KAgPtF6 (potassium silver platinum fluoride) (P312, no. 149), -1% biaxial strain in the (0001) plane / OFR2 / calculated smallest direct gap: 2.127 eV